We ran r2SCAN meta-GGA on a substitutional silicon impurity at the arsenic site (SiAs) (site 2 of 4) in Al3B3As4Sb2 (P3m1, no. 156) (1/12 substitution) and found that its substitution energy is 0.27 eV.
When V substituting for Mo (next to 8 W) in TaW3Mo4 (Pmmm) (1 in 16) is calculated with DFT (PBEsol), the substitution energy is -0.25 eV.
We ran r2SCAN+D3(BJ)-ATM on a substitutional bismuth impurity at the selenium site (BiSe) in FrLiHgSe2 (I-4m2, no. 119) (1/10 substitution) and found that its substitution energy is 2.22 eV.
We ran r2SCAN meta-GGA on Ag substituting for Mg in Ba2MgAl2As4 (P-1) (1 in 4) (remark: doubtful) and found that its substitution energy is 1.84 eV.
When a substitutional gallium impurity at the tin site (GaSn) in ordered CaSn0.5Ge0.5Te2 (P2/m, no. 10) (1/4 substitution) is calculated with optB88-vdW (remark: doubtful: it includes the strain energy of another functional's geometry), the substitution energy is 0.60 eV.
When Ti substituting for Hf in HfNi2B2 (I4/mmm) (1 in 5) is calculated with HSE06 hybrid DFT, the substitution energy is 0.40 eV.
When a substitutional arsenic impurity at the selenium site (AsSe) in ordered PbS0.25Se0.25Te0.5 (R-3m, no. 166) (1/4 substitution) is calculated with r2SCAN meta-GGA (remark: doubtful), the substitution energy is 1.68 eV.
We ran DFT-LDA on a substitutional tungsten impurity at the lithium site (WLi) (site 2 of 2) in Föppl-structure lithium peroxide (1/16 substitution) (remark: doubtful: it includes the strain energy of another functional's geometry) and found that its substitution energy is -6.47 eV.
We ran vdW-DF-cx on a substitutional calcium impurity at the sodium site (CaNa) in NaC2O2 (P21/c, no. 14) (1/8 substitution) (remark: doubtful: it includes the strain energy of another functional's geometry) and found that its substitution energy is -1.00 eV.
We ran DFT-LDA on a substitutional scandium impurity at the yttrium site (ScY) in YCoSi (P4/nmm, no. 129) (1/8 substitution) (remark: doubtful: it includes the strain energy of another functional's geometry) and found that its substitution energy is -0.09 eV.
We ran OFR2 on a substitutional gold impurity at the palladium site (AuPd) (next to 4 Ag and 8 Pd) in HfPd6Ag (P4/mmm, no. 123) (1/24 substitution) and found that its substitution energy is -0.25 eV.
When a substitutional arsenic impurity at the tin site (AsSn) in In2SnS (I-42d, no. 122) (1/8 substitution) is calculated with HSE06 hybrid DFT (remark: doubtful: it includes the strain energy of another functional's geometry), the substitution energy is -0.13 eV.
When Ru substituting for Sn in cubic BaSnO3 (Pm-3m) (1 in 8) is calculated with mBEEF (remark: doubtful: it includes the strain energy of another functional's geometry), the substitution energy is 2.89 eV.
When a substitutional cadmium impurity at the silver site (CdAg) in AgAlO2 (silver aluminate) (Pna21, no. 33) (1/8 substitution) is calculated with GAM (remark: doubtful: it includes the strain energy of another functional's geometry), the substitution energy is -0.37 eV.
We ran r2SCAN meta-GGA on Hf substituting for Zr in ZrNi2Si2 (P4/nmm) (1 in 8) and found that its substitution energy is 0.36 eV.
We ran r2SCAN meta-GGA on a substitutional indium impurity at the gallium site (InGa) (9-fold site) in SrAu6Ga4 (P-6m2, no. 187) (1/12 substitution) and found that its substitution energy is 0.02 eV.
We ran HSE06 hybrid DFT on a substitutional antimony impurity at the rhodium site (SbRh) in L12 TiRh3 (1/24 substitution) and found that its substitution energy is -1.17 eV.
We ran r2SCAN meta-GGA on As substituting for Sn in D019 Ti3Sn (P63/mmc) (1 in 6) and found that its substitution energy is -0.52 eV.
We ran vdW-DF-cx on a substitutional molybdenum impurity at the niobium site (MoNb) (site 2 of 2) in NbIr (Pmma, no. 51) (1/12 substitution) (remark: doubtful: it includes the strain energy of another functional's geometry) and found that its substitution energy is 0.41 eV.
When a substitutional aluminum impurity at the germanium site (AlGe) in BaSrPtGe (R3m, no. 160) (1/7 substitution) is calculated with r2SCAN meta-GGA, the substitution energy is 0.31 eV.
When a substitutional tantalum impurity at the vanadium site (Ta_{V}) (site 2 of 3) in Ba2V3O9 (P21, no. 4) (1/6 substitution) is calculated with r2SCAN+D3(BJ)-ATM, the substitution energy is -0.57 eV.
When a substitutional niobium impurity at the zirconium site (NbZr) in MgZrAuAg (F-43m, no. 216) (1/8 substitution) is calculated with rMS-RPBEl (remark: doubtful: it includes the strain energy of another functional's geometry), the substitution energy is 1.46 eV.
When a substitutional zinc impurity at the germanium site (ZnGe) in Sc4Ir7Ge6 (Im-3m, no. 229) (1/12 substitution) is calculated with MS-B86bl (remark: doubtful: it includes the strain energy of another functional's geometry), the substitution energy is 1.17 eV.
When a substitutional cadmium impurity at the copper site (CdCu) in Pt3AgCu2Al2 (Pmmm, no. 47) (1/8 substitution) is calculated with HSE06 hybrid DFT, the substitution energy is 0.56 eV.